Calculated properties

At the DFT-r2SCAN level, an O atom (bonded to 1 In and 2 Ga; 3.31 Å from the defect) at interstitial H (charge -1; as a hydroxyl; nearest metals Zn at 2.3 Å, Zn at 2.4 Å, Ga at 2.7 Å, Zn at 2.9 Å and Ga at 3.0 Å) in amorphous In-Ga-Zn-O (In:Ga:Zn = 2:1:3) (remark: such values missed their lab check; a learned potential made the glass; it may ionize in a larger cell; metals trap two of the electrons, and in HSE06 such forms are almost never as stable as charge +1) shows a nuclear quadrupole coupling constant C_Q of ¹⁷O of 4.85 MHz and a quadrupole asymmetry parameter η of 0.29.
According to DFT-r2SCAN, Ta diffusing by the vacancy mechanism in molybdenum hemicarbide (Mo2C) in Pbcn (substituting for Mo, with an Mo vacancy partner, cell setting a < c < b) has a QTAIM (Bader) net atomic charge of Ta at the saddle point of 1.39 e, a magnetic moment of Ta at the transition state of 0 Bohr magnetons, a transition-state relaxation volume of -0.7 Å^3 and a shortest Ta–C separation in the transition-state geometry of 2.11 Å.
At the DFT-r2SCAN level, a Nb_Al center in ordered In0.125Al0.875N in Cm (chemically ordered alloy, 4b site, 4 N neighbors, mean bond length 1.90 Å) shows a niobium Bader net charge at a total defect charge of +2 of 2.41 e, a niobium Bader net charge at a total defect charge of +1 of 2.08 e and a niobium Bader net charge at a total defect charge of 0 of 1.71 e.
At the RPBE level, silicon impurity at the CSL Σ5 (210)[001] symmetric tilt boundary in fcc aluminum (area per solute atom of 0.89 nm²) (remark: only its sign in r2SCAN was checked against measurements) shows a Rice-Wang change in cleavage work per impurity atom (negative when embrittling), impurity at its minimum-energy site on either cleaved surface of -0.20 eV.
According to LC-ωPBE-D3(BJ)/SMD//B3LYP-D4, Si-H cleavage by OH⁻(aq) in SiH(SiH3)(OH)-H (cluster model for Si) (microsolvated by 3 extra waters, 1 mol/L etchant, associative route, not the most favorable path found) (remark: this method missed its lab check) has a Gibbs free energy of activation ΔG‡ at 25 °C for the greatest climb from the reactants or any previously reached minimum of 52.9 kJ/mol.
According to harmonic transition-state theory on RPBE//rev-vdW-DF2, dissociation of adsorbed SiH2I2 into adsorbed SiHI2 and adsorbed H on Si-terminated MnP-type RhSi(011) (axes b < a < c) precovered with 12.6 Si atoms/nm² (A = 1.58 nm²) (remark: the search may have missed a lower arrangement of the layer) has a 300 °C reverse rate constant per site at unit coverages, log10(k/s⁻¹) of 1.9 and a log10 of the fraction of gas-phase collisions with the surface that lead to reaction at 300 °C of -11.0.
According to RPBE on r2SCAN+rVV10 geometries, (001)-oriented polar orthorhombic ZrO2 (space group Pca2_1) between short-circuited (110)-oriented tungsten electrodes (8 cation planes thick, bcc W strained to fit the film, abrupt single-domain model, polarization counted from cubic fluorite, with 1/2 O added for each outermost cation at its top interface) (remark: not checked against measurements) has an interface-averaged electron Schottky barrier in the up-polarized state minus that in the down-polarized state of -0.29 eV and an energy asymmetry between the polar states, E(Pup) − E(P_down) of 0.00 J/m^2.
At the RPBE level, Pb substituting for Cu at the Σ9 (221)[1-10] symmetric tilt grain boundary in fcc Cu (one Pb atom per 0.39 nm² of boundary, pulled along its normal at 0 K with the lateral lattice held, 80-site bicrystal 5.1 Å across at its narrowest with boundaries 12 Å apart) (remark: not checked against measurements; the boundary with Pb gave way in part first, so it may depend much on the loading steps) shows a change in ideal tensile strength relative to the clean grain boundary of -29.1 %.
At the DFT-HSE06 level, the F_C–C_Si complex in 4H-carborundum (4H polytype, charge 0, spin 1/2, on the hexagonal site of Si and the quasi-cubic site of C, about Cs symmetry, nucleus: C with 1 C at 1.57 Å and 3 Si at 1.91 to 2.00 Å, 1.57 Å from the atom with the most spin) shows a smallest-magnitude principal value of the ¹³C hyperfine tensor of -24.5 MHz, an A(¹³C) principal value (second largest in magnitude) of -25.7 MHz, a ¹³C hyperfine tensor eigenvalue with the largest absolute value of -26.8 MHz and a core-polarization correction to the ¹³C Fermi-contact hyperfine coupling of 2.94 MHz.
At the LC-ωPBE-D3(BJ)/SMD//B3LYP-D4 level, the aqueous reaction H2O + H10Si5 (SMILES [SiH2]1[SiH2][SiH2][SiH2][SiH2]1) → SiH2(OH)(SiH2SiH2SiH2SiH3) (1 molar in pure water, molecules treated as undissociated, explicit solvent omitted) (remark: checked against only a few measurements) shows a reaction free energy at 25 °C of -42.1 kJ/mol.
At the DFT-r2SCAN level, Nb on Hf's site next to Si on Hf's site in monoclinic HfO2 in P21/c (in its lowest form at each charge) (remark: not checked against measurements) shows a V_rel (q = -1, EF = VBM) of -3.4 Å^3 and a charge-state -1 relaxation volume, Fermi level pinned to the conduction band edge of -4.2 Å^3.
At the DFT-r2SCAN level, an O atom (bonded to 2 Ga and 1 Zn at 1.82 to 1.96 Å) in amorphous In-Ga-Zn-O (In:Ga:Zn = 3:2:1) (quenched structure 6, no defects) (remark: such values missed their lab check; a learned potential made the glass) shows a nuclear quadrupole coupling constant C_Q of ¹⁷O of 4.92 MHz and a quadrupole asymmetry parameter η of 0.82.
According to rev-vdW-DF2, the reaction Ru(PhEt)(chd)* → Ru(cyclo[C(CH2CH2)CHCHCHCHCH])(chd)* + H* on Ru(10-15) precovered with 11.8 H per nm² (1.69 nm² cell, PhEt: ethylbenzene, chd: 1,3-cyclohexadiene) (remark: this method missed its lab check on clean surfaces' barriers; any barrier to entering the layer is left out) has an Ea,app (from the gas-phase reactant) of -2.97 eV.
At the r2SCAN+rVV10 level, a C atom (in C2H5; bonded to 2 H and C, and to Ti of the surface; one of 2 alike) of the adsorbed product of the step ZnEt* → Zn* + Et* (earlier: ZnEt2 dissociates at its bond to Et) on clean TiN(100) slab (adsorbed at a surface density of 0.86 × 10¹⁴ per cm²) (remark: the product may have lower forms) shows a length of the C–H bond of 1.10 Å, a d(C–C) of 1.52 Å, a C–Ti(surf) bond length of 2.17 Å and a height above the topmost non-hydrogen atom of the adsorbate-free surface of 2.3 Å.
According to B3LYP-D4/C-PCM with no outer waters, [Ir(CH3N5)(OH)(H2O)4]2+ (solvent: water) (octahedral, singlet, ligand bound by 1 ring N, protonated at ring N; ligand, in any protonation state: 5-aminotetrazolate) has an Ir–N(ring) bond length of 2.015 Å, an iridium–hydroxide bond length of 2.013 Å, a shortest bond distance between iridium and an aqua ligand of 2.067 Å and a maximum Ir–O distance to coordinated water of 2.127 Å.
At the DFT-HSE06 level, wurtzite GaN co-doped with Sr (25% of cation sites) and Si (25% of cation sites) (σ = 0, monodomain, single SQS configuration, Ga24Sr12Si12N48) (remark: not checked against measurements; functionals disagree widely) shows a piezoelectric coefficient e33 of -0.09 C/m².